* In-O bond breaking by H₃PO₄(aq) in In₂O₃ modeled as an InF₂(H₂O)-OIn(OH)₂(H₂O) cluster, pathway with the entering group first bound to the metal, at 1 M etchant with 3 more explicit waters: PBE0-D3(BJ)/SMD//B3LYP-D4 (remark: this method missed its lab check; the change with temperature is unreliable; the metal has fewer neighbors than in many solids, so may react far more easily than its film; the metal may hold too few waters; ωB97M-V's barriers on metals are below measured ones; forms with a further bridge, which can be much lower, were left out) base-10 logarithm of the per-bond Eyring rate in s⁻¹ at 80 °C and an etchant concentration of 1 mol L⁻¹ 8.2, base-10 logarithm of the per-bond Eyring rate in s⁻¹ at 160 °C and an etchant concentration of 1 mol L⁻¹ 8.9
* N3≡Si• + SH near the polar-face Si₃N₄/GaN interface, 1.0 Å deep in a-Si₃N₄ on N-face GaN (0001̄), interface 2: HSE06 (remark: one site in one model; the site was built around H, so may be tight; a lower structure may be missing; the passivant also bonds to other atoms; a nearby site is lower; a lower state of another sort isn't counted; not checked against measurements) binding energy (positive if bound) relative to a free SH radical, charge 0 before and after 2.73 eV, binding energy (bound if positive) w.r.t. the free SH radical, n-type limit with E_F at the CBM of GaN 2.73 eV
* Mo3Si (space group Pm-3n), free-standing 0.64 nm diameter [110] nanowire, 15 atoms per repeat, as Mo11Si4, 300 K, current along the wire: r²SCAN (remark: not checked against measurements; magnetic here, unlike the bulk, perhaps spuriously; functionals differ widely on its moments; its moments gain little, and may vanish with more k-points; very sensitive to the Fermi level) ballistic conductance at -0.2 eV relative to the Fermi level 1.48 G₀, ballistic conductance at -0.1 eV relative to the Fermi level 1.26 G₀, ballistic conductance at +0.1 eV relative to the Fermi level 1.40 G₀, ballistic conductance at +0.2 eV relative to the Fermi level 1.44 G₀
* Si-site C near the boundary between SiO₂ and polar-face 4H-SiC, interface 2, 4H-SiC (0001̄) (C face)/amorphous SiO₂, d = 1.3 Å into the SiO₂, site bonded to 4 O atoms: HSE06 (remark: one site in one model; a metastable level; includes a wider rearrangement of the stack; involves a charge that breaks a bond of the interface's own; this method missed its lab check; includes rebonding) E_opt(-1 → -2) above E_V of 4H-SiC 3.39 eV, relaxation energy after the vertical transition from charge -1 to -2 0.98 eV, E_opt(-2 → -1) above E_V of 4H-SiC 1.66 eV, relaxation energy after the vertical transition from charge -2 to -1 0.75 eV, configuration coordinate displacement ΔQ for the -1/-2 transition 10.9 amu^½ Å
* Si₂H₆ on Si(100)-(2×1) where every dimer carries one NH₂ on one atom and one H on the other, the NH₂ always on the same side of the row, molecular adsorbate, areal density 0.85 nm⁻²: ωB97M-V//r2SCAN+rVV10 (remark: not checked against measurements; at best metastable, as a reacted form is lower in r2SCAN+rVV10) adsorbate binding energy E_b (more negative = stronger binding) -0.39 eV
* the aqueous cleavage of the Y-O bond of Y(OH)F(H2O)-OY(OH)2(H2O) (a cluster model of Y2O3) by acid hydrolysis with H3O⁺, 3 further explicit waters, etchant at 1 mol/L, hydrolysis: LC-ωPBE-D3(BJ)/SMD//B3LYP-D4 (remark: this method missed its lab check; the change with temperature is unreliable; the metal has fewer neighbors than in many solids, so may react far more easily than its film; the metal may hold too few waters; ωB97M-V's barriers on metals are below measured ones; forms with a further bridge, which can be much lower, were left out) base-10 logarithm of the per-bond Eyring rate in s⁻¹ at 80 °C and an etchant concentration of 1 mol L⁻¹ 5.9
* Si–Cl cleavage through HF-assisted water attack on SiCl₂(OH)-Cl in aqueous solution, 3 added explicit waters, c(etchant) = 1 mol/L, along the associative path: ωB97M-V/C-PCM//B3LYP-D4 (remark: this method missed its lab check; another of the molecules may react from a side branch more easily) activation free energy at 25 °C (largest rise from the reactants or any earlier minimum) 54.6 kJ/mol
* amorphous In-Ga-Zn oxide (In:Ga:Zn = 3:1:1), O atom (bonded to 2 In, 1 Ga and 1 Zn; 3.07 Å from the defect) at an O vacancy (charge +2; the missing O was bonded to 3 In and 1 Zn; nearest metals In at 2.5 Å, In at 2.6 Å, Zn at 2.7 Å, In at 2.9 Å and In at 3.4 Å): r²SCAN (remark: such values missed their lab check; a learned potential made the glass) ¹⁷O C_Q 2.13 MHz, quadrupolar asymmetry parameter η_Q 0.82
* argon impurity at the (101̄2)[12̄10] symmetric tilt boundary in hexagonal close-packed ruthenium, replacing the most tightly squeezed ruthenium atom, one solute atom for every 0.69 nm²: r²SCAN (remark: this method missed its lab check) solute segregation energy, referenced to a substitutional site in bulk Ru (negative values favour segregation) -0.64 eV
* a-Si₃N₄ surface at coverages of 4.3 nm⁻² for NH₂ and 4.3 nm⁻² for NH, etch step (*N)2(*NH)Si(NH2) + HCl(g) → (*N)(*NH)SiCl(NH2) + *NH (HCl breaking the Si-N back bond (to *N)), four-coordinate Si site, Si-N = 1.71/1.71/1.81/1.85 Å in the initial state, 1.85 Å bond dissociates, 1.16 nm² periodic cell: r2SCAN+rVV10 (remark: its edge-sharing tetrahedra may be unusually reactive; one patch of a glass that a learned potential made; one site of one small amorphous model; the surface is metastable, as it has a lower form) highest occupied orbital energy ε_HOMO of the slab relative to E_vac (post-step, any volatile product removed) -4.97 eV, lowest unoccupied energy level of the slab relative to vacuum after the reaction step and removal of any gaseous product -0.98 eV, change in outward dipole moment per cell after the reaction step and removal of any gaseous product, relative to the surface before the step -0.26 e Å
* MgAl₂O₄ spinel, rhodium atom occupying a magnesium lattice site (Rh_Mg): r2SCAN with HSE06 band edges (remark: less sure for a partly filled d or f shell; an unsure finite-size correction; the host's gap may be too narrow) triple donor level (+3/+2) above E_v 0.83 eV, triple donor level (+3/+2) below E_c 6.35 eV, transition level (-1/-3) above E_v 6.71 eV, transition level (-1/-3) below E_c 0.47 eV
* bcc W symmetric tilt Σ9 (221)/[11̄0] GB with Si solute, one impurity atom per 0.90 nm²: RPBE (remark: the same calculation in r2SCAN missed its lab check) segregation energy at the preferred site with respect to the substitutional position in bulk W (negative = exothermic) -1.97 eV
* gaseous AlF3(NHMe2), name: (dimethylamine)trifluoroaluminium: G0W0@ωB97X-D3(BJ)//ωB97X-D3(BJ) (remark: not checked against measurements) electron binding energy of occupied level 2, numbered downward from the highest with degenerate levels taken together 13.8 eV, electron binding energy of occupied level 3, numbered downward from the highest with degenerate levels taken together 14.1 eV, electron binding energy of occupied level 4, numbered downward from the highest with degenerate levels taken together 14.5 eV, electron binding energy of occupied level 5, numbered downward from the highest with degenerate levels taken together 14.7 eV, electron binding energy of occupied level 6, numbered downward from the highest with degenerate levels taken together 14.7 eV, electron binding energy of occupied level 7, numbered downward from the highest with degenerate levels taken together 15.2 eV
* wurtzite AlN (space group P6₃mc, hexagonal), tungsten atom occupying an aluminum lattice site (W_Al), μ_tot(q = +2) = 1 μB, μ_tot(q = +1) = 2 μB: r2SCAN + one-dimensional multiphonon theory with HSE06 coupling (remark: from an extrapolated curve; other routes probably dominate; such values missed their lab check badly, and real capture can be far faster) hole capture cross-section σ_p at 300 K via direct multiphonon emission, defect charge q = +1 before capture 3.8e-24 cm²
* gas-phase dissociative ionization e⁻ + Co(acac)(C2H4) → Co(acac)⁺ + C2H4 + 2 e⁻, acac: acetylacetonato: ωB97M-V//ωB97X-D3(BJ) (remark: not checked against measurements) thermochemical threshold E_th(0 K) 8.17 eV
* indium gallium oxide (amorphous, 3 In per 1 Ga), O atom (bonded to 4 In; 2.77 Å from the defect) at an O vacancy (charge 0; the missing O was bonded to 4 In; nearest metals In at 1.8 Å, In at 2.0 Å, In at 2.4 Å, In at 2.6 Å and In at 3.3 Å): r²SCAN (remark: not checked against measurements; a learned potential made the glass; it may ionize in a larger cell; with the core hole its sign may differ) initial-state chemical shift of the O 1s binding energy from its mean in the defect-free film -0.05 eV, defect-induced initial-state shift in the O 1s binding energy of the same atom 0.24 eV
* subsurface nitrogen occupying an interstitial position in Al-terminated Al₃Ta(110), 1.4 N atoms/nm², lowest-energy site 2.15–5 Å below the surface: r2SCAN+rVV10 on rescaled rev-vdW-DF2 geometries (remark: the same calculation in rev-vdW-DF2 missed its lab check on pure metals) N absorption energy E_abs referenced to gas-phase NH₃ − 3/2 H₂ (negative values are exothermic) 1.37 eV, energy with respect to surface-adsorbed N 1.26 eV
* bare Mo(110), band of the symmetric Mo-C stretch of CH bonded to two C and two Mo (mixed with the Mo-C stretch of CH bonded to two C and Mo; skeletal bend at CH bonded to two C and two Mo; one mode per cell) at the reacting site before the step C5H5* → C5H4* + H* (earlier: Cp is adsorbed alone), 1.1 nm² cell: r2SCAN+rVV10 bond length averaged over the stretching bonds 2.372 Å, interatomic force constant along the bond axis, from the Cartesian Hessian 2.6 eV/Å², participation of the named motion in the band 33 %
* C₂H₆ on Al/Cu-terminated η2-CuAl(001) (axis setting b < c < a): r2SCAN+rVV10//rev-vdW-DF2 (remark: the same calculation in rev-vdW-DF2 missed its lab check on binding energies) harmonic free energy of adsorption at 10 Pa and 200 °C 0.69 eV, harmonic free energy of adsorption at 10 Pa and 300 °C 0.87 eV, harmonic free energy of adsorption at 10 Pa and 400 °C 1.05 eV
* gallium zinc oxide (amorphous, 1 Ga per 5 Zn), Zn atom (bonded to 5 O at 1.93 to 2.49 Å), defect-free, melt-quenched sample 7: r²SCAN (remark: such values missed their lab check; a learned potential made the glass) ⁶⁷Zn C_Q -29.0 MHz, quadrupolar asymmetry parameter η_Q 0.72
* Ni2Al3 (space group P-3m1), Re migration by the vacancy mechanism, on Al's site, paired with a vacancy of Al: r²SCAN (remark: in the lowest pair an atom of Ni has filled the Al vacancy and left its own site empty) Bader charge on Re in the most stable configuration -0.60 e, local magnetic moment on Re in the most stable configuration 0 μB, relaxation volume in the lowest-energy state -7.0 Å3, shortest Re–Ni interatomic distance in the most stable configuration 2.39 Å, shortest Re–Al interatomic distance in the most stable configuration 2.77 Å
* bixbyite In₂O₃, complex of an oxygen interstitial and a zirconium atom occupying an indium lattice site (Oᵢ–Zr_In), most stable geometry for each charge state: DD-r2SCAN (remark: not checked against measurements) lowest eigenvalue of the elastic dipole tensor in charge state +1, with the Fermi level at the VBM (positive for lattice expansion) 6.1 eV, P_2 (principal elastic dipole components ordered P_1 ≤ P_2 ≤ P_3, positive = expansive), q = +1, E_F = E_VBM 7.4 eV, P_1 in the +1 charge state for E_F = E_v (elastic dipole principal values ordered P_1 ≥ P_2 ≥ P_3, positive for dilatation of the crystal) 11.6 eV
* a-SiO₂ with 4.1 F/nm², etch step (*O)SiF3 + Cl(g) → *O• + SiClF3(g) (Cl• breaking the last Si-O back bond, from the Si side; once the site has reacted with 2 HF), initial bond lengths at one Si site: Si–F 1.56, 1.57, 1.57 Å, Si–O 1.60 Å, cell area 1.45 nm²: HSE06-D3(BJ)//r2SCAN+rVV10 with a ωB97M-V cluster correction (remark: not checked against measurements; one patch of a glass that a learned potential made; one site of one small amorphous model; the surface is metastable, as it has a lower form; without the halogen atom's spin-orbit coupling) E_ads of the reactant prior to reaction (more negative = stronger binding) -0.20 eV, net reaction energy including product desorption, relative to the separated reactants 1.62 eV, reaction energy from the separated reactants to the adsorbed products, before desorption 1.07 eV
* amorphous LaAlO₃ network, one Kr atom: rev-vdW-DF2 on r2SCAN+rVV10 geometries (remark: not checked against measurements; a learned potential made the glass; in some cells a lower path may be missing, or the energy may include a settling of the glass, or what the saddle joins is unconfirmed, or the barrier is only a lower bound for its path, or counted from a lower form of the glass) median percolation barrier for diffusion through 5 glass cells, each measured from its deepest site 2.82 eV